First-principles data

Formula; Symmetry; System; Functional; Remark; Result
the reaction Ir(cyclo[CCH2CH2CHCHCH2CH2CH])(Cp)* → Ir(Cp)* + cyclo[CCH2CH2CHCHCH2CH2CH]* on Ir(111); -; -; harmonic transition-state theory on rev-vdW-DF2; "this method missed its lab check on barriers; an adsorbate's ring lies on the surface, and has nearly left its metal; no saddle was found on the path"; "decadic logarithm of the forward rate coefficient in s⁻¹ at 200 °C 0.0; decadic logarithm of the forward rate coefficient in s⁻¹ at 300 °C 2.6; decadic logarithm of the forward rate coefficient in s⁻¹ at 400 °C 4.4"
polar orthorhombic (Pca21) HfO2 with La on 6.25% of the cation sites and compensating vacancies on 1.56% of the O sites; -; clamped to the polar phase's (111) plane at -1% biaxial strain, in its own lowest orientation, one quasi-random Hf30La2O63 cell; HSE06 on r2SCAN+rVV10 geometries; not checked against measurements; calculated bandgap (counting any defect levels) 5.05 eV
a 4-atom Re cluster on monolayer MoS2; -; lowest flat-lying form; r2SCAN+rVV10; -; "smallest Re-Re separation within the cluster 2.26 angstrom; shortest interatomic distance to S in the surface 2.18 angstrom; Q_Bader of the cluster 1.38 e; Hirshfeld-partitioned net spin moment on the supported cluster 1.5 μB; cluster/support interaction energy with the isolated cluster kept at its adsorbed geometry (positive for attraction) 5.21 eV"
zinc blende gallium(III) phosphide; -; diffusion of the Y(Ga)-Va(Ga) complex, path: the lowest for long-range travel, charge -3; DFT-r2SCAN; not checked against measurements; "ΔP_min, lowest principal value of the transition-state elastic dipole tensor less the orientational average of the ground-state one (P > 0 for expansion) -7.1 eV; intermediate principal value of the saddle-point elastic dipole tensor relative to the orientation-averaged ground state (positive = expansive) 3.0 eV; largest principal value of the saddle-point elastic dipole tensor relative to the orientationally averaged ground-state dipole tensor (positive for lattice expansion) 5.0 eV"
monoclinic Hf0.5Zr0.5O2 (P21/c) alloyed with Y and Ta at 6.25% and 6.25% of the metal sites, respectively; -; in-plane cell vectors of the polar phase's (001) plane scaled by 0% biaxial strain, own orientation of lowest energy, one special quasi-random Hf14Zr14Y2Ta2O64 cell; HSE06 on r2SCAN+rVV10 geometries; not checked against measurements; "highest occupied state relative to that of the polar Pca2_1 film (anion alignment) -0.06 eV; lowest unoccupied level relative to that of the polar Pca21 film, aligned at the anions -0.17 eV"
monoclinic HfO2; P21/c; Ti on Hf's site next to interstitial Li, charge 0, spin 1/2, about C1 symmetry, nucleus: O with 1 Li at 2.07 Å, 3 Hf at 2.17 to 2.25 Å and 1 Ti at 2.24 Å, 2.24 Å from the atom with the most spin; r2SCAN on HSE06 geometries; -; "oxygen-17 quadrupole coupling constant (QCC) 0.80 MHz; ∫(ρ↑ − ρ↓) dV over the atom's Voronoi cell 0.013 electrons"
perovskite (CaTiO3)_8 containing 2 Ca-site Na and 2 Ti-site Nb; -; single quasirandom supercell, lattice fixed at its zero-stress parameters, P1 symmetry, a ≤ b ≤ c in pseudocubic notation, single-domain state at 0 K; r2SCAN+rVV10 with PBEsol's Born charges and ε∞; "this method missed its lab check; the perovskite cell's tilts and polarity may come from its cation order; the cell is polar, so this may be a frozen ferroelectric's response; its force constants are noisier than usual; r2SCAN+rVV10 overestimates undoped CaTiO3's permittivity"; "mean static relative permittivity 143; εs along a 198; static relative permittivity along the b axis 160; static dielectric constant along c 71.9"
(101) surface of α-cristobalite SiO2 with 4.9 Q³ silanols/nm²; -; band of the O-H stretch of OH bonded to Si (one mode per cell) at the reacting site after the step O-H* + SiMe3(OMe) → O-SiMe2(OMe)* + CH4, cell covering 1.6 square nanometres; r2SCAN+rVV10; "such values missed their lab check in r2SCAN+rVV10; the product may have lower forms"; "ω_harm 3790 1/cm; band position with Morse anharmonic correction 3600 1/cm; harmonic band position after H → D exchange 2761 1/cm"
Pt(MeCp)Me3 adsorbed on bare Si(100), with buckled dimers (p(2×2)); -; coverage 0.85 per nm², intact; r2SCAN+rVV10; "partly dissociated, with a bond stretched by over 18%; at best metastable, as a reacted form is lower in r2SCAN+rVV10"; "largest change in Pt-C bond length on adsorption 1.521 angstrom; largest change in C-H bond length on adsorption 0.019 angstrom"
regular Ge-Ge bond near the nitrogen-incorporated GeO2/Ge(001) interface; -; 1.1 Å into the Ge from interface 2, at a site bonded to 3 Ge + 1 N; HISS; "one site in one model; one charge is only metastable; its rebonding leaves an atom further out short of a bond; the same calculation in HSE06 missed its lab check"; ε(+1/0) − E_VBM, Ge -1.26 eV
surface reaction Al(C2H5)Br* → AlBr* + C2H5* over Al-terminated D0_23-ZrAl3(110); -; -; RPBE//rev-vdW-DF2; this method puts whole depositions too far uphill; reaction energy for separately adsorbed reactants and products 0.32 eV
BN; F-43m; Cr on B's site, charge 0, spin 3/2, about C2v symmetry; DFT-HSE06; -; "total spin population on the B atoms 0.18 electrons; total spin population on the Cr atoms 2.65 electrons; total spin population on the N atoms 0.16 electrons"
Cu at the Σ3 [1-10] symmetric tilt grain boundary with (111) boundary plane in bcc W; -; interstitial, 5.75 solute atoms/nm²; r2SCAN + Landauer transport; "this method missed its lab check on pure metals' clean boundaries; may not be converged"; "change in specific resistance relative to the clean grain boundary -0.46 fΩ m²; RA product 1.01 fΩ m²; average electron reflection coefficient 46.1 %; conductance per area from the Landauer formula 0.4555 ×10¹⁵ S/m²"
bare Ag(111) surface; -; ordered monolayer of the amine C10H6F17N (R-NH2 → RNH2*, R = 1H,1H,2H,2H-perfluorodecyl), areal density 3.47 nm⁻², 1-molecule supercell; optB88-vdW on rev-vdW-DF2 geometries; not checked against measurements; monolayer formation energy per molecule from the uncoated substrate and the vapor (negative values favorable) -1.73 eV
bare hexagonal La2O3(0001); -; "Si atom (bonded to N and 3 C; one of 2 alike) of intact adsorbed SiMe3(NHSiMe3), coverage 0.83 per nm²"; r2SCAN on r2SCAN+rVV10 geometries; -; "ground-state q_Bader(Si) 2.87 e; initial-state Si 2p3/2 CLS range over like atoms (max − min) 0.17 eV"
amorphous oxide with a metal composition of In:Ga:Zn = 4:1:1; -; In atom (bonded to 6 O at 2.07 to 2.41 Å), quenched structure 6, no defects; DFT-r2SCAN; "such values missed their lab check, which had only other elements; a learned potential made the glass; the sign means little, as η is near 1"; "quadrupole coupling constant C_Q of ¹¹⁵In -256 MHz; η (EFG) 0.92"
α-quartz germania; P3121, #152; Y substitutional on Ge (Y(Ge)), total magnetization (μB): 1 for q = 0, 0 for q = -1; DFT-r2SCAN; "the same atoms are lower as another defect; this method missed its lab check"; "(1-/0) charge transition level above the VBM 0.98 eV; (1-/0) charge transition level below the CBM 3.24 eV"
clean Rh(111) surface; -; "C atom (in C8H13Pt; bonded to 3 H and C) of the adsorbed product of the step Pt(MeCp)Me3 → Pt(MeCp)Me2* + Me*, at a coverage of 1.01/nm²"; r2SCAN on r2SCAN+rVV10 geometries; the product may have lower forms; "ground-state q_Bader(C) -0.03 e; Bader charge of C with the core hole (hole charge included) -1.15 e; adsorbate Bader electron gain in the core-hole state (overstates charge transfer) 0.69"
reaction SiH2I2* → SiHI2* + H* on Si-terminated tetragonal WSi2(112) precovered with 4.8 CH3 per nm²; -; 1.24 nm² of surface per periodic cell; r2SCAN+rVV10//rev-vdW-DF2; "not checked against measurements; the surface itself rearranges; the layer rearranges into a higher form than its reference, and a lower one may exist"; reaction energy for separately adsorbed reactants and products -0.32 eV
non-crystalline Ga-Zn oxide of metal composition Ga:Zn = 2:1; -; "O atom (bonded to 3 Ga; 3.83 Å from the defect) at interstitial H (charge -1; as H on metal; nearest metals Zn at 1.6 Å, Zn at 1.7 Å, Zn at 2.8 Å, Ga at 3.0 Å and Zn at 3.1 Å)"; LAK on r2SCAN geometries; "such values missed their lab check; a learned potential made the glass; usually not the lowest form at this charge"; C_Q(¹⁷O) 5.27 MHz
reaction Ru(EtCp)2* + H* → Ru(EtCp)* + EtCpH* on Ru(10-15) precovered with 11.8 H per nm²; -; 1.69 nm² cell, EtCpH: 1-ethylcyclopentadiene; optB88-vdW//rev-vdW-DF2; "the same calculation in rev-vdW-DF2 missed its lab check on clean surfaces' barriers; an adsorbate's ring lies on the surface, and has nearly left its metal; an adsorbed state may be short-lived; the barrier may be too low, as DFT didn't follow the whole path; DFT didn't follow the whole path"; Ea relative to separately adsorbed reactants 1.07 eV
amorphous oxide with a metal composition of In:Ga:Zn = 1:3:2; -; "O atom (bonded to 1 In, 1 Ga and 1 Zn; 3.25 Å from the defect) at interstitial H (charge -1; as a hydroxyl; nearest metals Zn at 2.7 Å, Ga at 2.7 Å, Ga at 2.9 Å, In at 2.9 Å and Ga at 3.2 Å)"; DFT-r2SCAN; "such values missed their lab check; a learned potential made the glass; metals trap two of the electrons, and in HSE06 such forms are almost never as stable as charge +1"; "C_Q(¹⁷O) 5.06 MHz; η (EFG) 0.40"
CH3OH on a tetragonal MoSi2(110) surface terminated by both Mo and Si atoms; -; -; optB88-vdW//rev-vdW-DF2; the same calculation in rev-vdW-DF2 missed its lab check on binding energies; "adsorption Gibbs free energy ΔG_ads(T, p) at T = 200 °C and p = 10 Pa, harmonic approximation 0.30 eV; adsorption Gibbs free energy ΔG_ads(T, p) at T = 300 °C and p = 10 Pa, harmonic approximation 0.53 eV; adsorption Gibbs free energy ΔG_ads(T, p) at T = 400 °C and p = 10 Pa, harmonic approximation 0.76 eV"
Mg,Nb-codoped polar orthorhombic HfO2 (Pca2₁) with 6.25% Mg and 12.5% Nb on the cation sites; -; fully relaxed, one Hf26Nb4Mg2O64 SQS, lowest unconstrained polarization switching pathway found for 32 f.u.; HSE06 on r2SCAN+rVV10 geometries; -; calculated bandgap (at the transition state) 4.41 eV
bare monoclinic ZrO2(-111); -; ordered monolayer of the alcohol C10H5F17O (R-OH → RO* + H*, R = 1H,1H,2H,2H-perfluorodecyl, H* on a surface anion), 3.38 molecules per nm², 3 per cell; rev-vdW-DF2; protons moved, so the layer isn't quite the equation's product; "no. of gauche bonds in tails 0 per cell; average number of bonds between adsorbate and surface, Nb 1.33 per molecule; mean bond length between adsorbate O and surface Zr 2.28 angstrom"
F2 on unpassivated, bare Al(111); -; coverage 0.91 per nm², reacted: split into 2 × F (on Al), 1 F-F bond opened; r2SCAN+rVV10; -; Φ(with adsorbate) − Φ(without adsorbate) 0.78 eV
FSG (SiOF) with 7 at.% F (modeled as Si36F8O68); -; reaction Si-O + HBr → Si-Br + H-O of one molecule with one Si-O bond, at one 1.59 Å bond picked as typical, with the attacked Si bonded to 1 F and 3 O, and the leaving O to 2 Si at an angle of 153° to the bond, at the transition state; r2SCAN+rVV10; "the glass is a bond-switching model; the attacked bond doesn't fully break"; "magnitude of the imaginary frequency with all other glass atoms fixed 68 1/cm; Si(attacked)–O(leaving) distance 1.79 angstrom; distance between the attacked Si and the Br of the molecule 2.51 angstrom; r(Br_mol···H_transferred) 2.38 angstrom; d(O_leaving–H_transferred) 1.00 angstrom"
wurtzite aluminum nitride; P63mc, #186; Zr–Ti complex (Zr(Al)–Ti(Al)), lowest-energy configuration for each charge state; DFT-HSE06; not checked against measurements; "lowest principal elastic dipole moment at charge 0 (positive sign: defect expands the lattice) 5.3 eV; second-largest principal component of the elastic dipole tensor for charge state 0 (positive if the defect expands the lattice) 23.5 eV; largest principal value of the elastic dipole tensor in charge state 0 (positive for lattice expansion) 23.9 eV"
α-aluminum oxide; R-3c, #167; vacancy–Hf complex (Va(Al)–Hf(Al)), charge +1, spin 3/2, about C1 symmetry, nucleus: O with 4 Al at 1.85 to 2.09 Å, 2.31 Å from the atom with the most spin; DFT-HSE06; the ground state is unsure; p-projected spin magnetization within the atom's PAW sphere 0.118 electrons
rhodium aluminide (RhAl); Pm-3m, #221; F randomly substituted for Rh, 11.8 defects per 100 lattice sites, i.e. 24% of the Rh sublattice, static lattice, directionally averaged; LDA + Kubo-Greenwood on PBEsol geometries; the lattice partly rebuilt itself on relaxing; "electrical resistivity in the T → 0 limit 170 micro-ohm cm; residual resistivity per unit defect concentration 14 μΩ cm per % of sites"
ZrSiO4; I41/amd; F on O's site next to a vacancy of Zr, charge 0, spin 1/2, about C1 symmetry, nucleus: O with 1 Si at 1.63 Å and 2 Zr at 2.13 to 2.29 Å, 2.84 Å from the atom with the most spin; PBEsol on HSE06 geometries; this charge is never the stable one; "isotropic ¹⁷O hyperfine constant A_iso -2.73 MHz; axial component of the ¹⁷O hyperfine tensor, (A∥ − A_iso)/2 -5.30 MHz; ∫(ρ↑ − ρ↓) dV over the atom's Voronoi cell 0.032 electrons"
non-crystalline Ga-Zn oxide of metal composition Ga:Zn = 1:2; -; "Zn atom (bonded to 4 O; 2.86 Å from the defect) at interstitial H (charge -1; as H on metal; nearest metals Ga at 1.6 Å, Zn at 2.9 Å, Zn at 3.1 Å, Ga at 3.2 Å and Zn at 3.4 Å)"; DFT-r2SCAN; "such values missed their lab check; a learned potential made the glass; usually not the lowest form at this charge"; "⁶⁷Zn NMR quadrupolar coupling parameter C_Q 22.6 MHz; η (EFG) 0.51"